| formula | system | theory | result |
|---|---|---|---|
| first transition state for Ga–N bond cleavage in Ga(OH)₂(H₂O)-NHGa(OH)₂(H₂O) (GaN cluster model) by H₂SO₄ in water | 3 further explicit waters, etchant at 1 mol/L, its parts already together, a path on which the metal first binds the new group; at this point: Ga-O forms | ωB97M-V/SMD//B3LYP-D4 | Ga-N Wiberg bond order (bond to the leaving group) 0.55; intrinsic atomic orbital charge on the central Ga 1.34 e; intrinsic atomic orbital charge on the leaving N -0.94 e; Ga-O Wiberg bond order (forming bond) 0.12 |
| transition state of the first step in aqueous-phase Ga-N cleavage of the GaN model compound GaCl₂(H₂O)-NHGa(OH)₂(H₂O) by HF plus H₃O⁺ | 3 further explicit waters, etchant at 1 mol/L, its parts already together, a path on which the metal first binds the new group; at this point: Ga-F forms | ωB97M-V/SMD//B3LYP-D4 | Ga-N Wiberg bond order (bond to the leaving group) 0.55; intrinsic atomic orbital charge on the central Ga 1.03 e; intrinsic atomic orbital charge on the leaving N -0.93 e; Ga-F Wiberg bond order (forming bond) 0.14 |
| second TS in the aqueous Ga-N bond-breaking reaction between HF and the GaCl₂(H₂O)-NHGa(OH)₂(H₂O) cluster model of GaN | 3 further explicit waters, etchant at 1 mol/L, a path on which the metal first binds the new group; at this point: Ga-N breaks | ωB97M-V/SMD//B3LYP-D4 | Ga-N Wiberg bond order (bond to the leaving group) 0.08; intrinsic atomic orbital charge on the central Ga 1.09 e; intrinsic atomic orbital charge on the leaving N -0.98 e |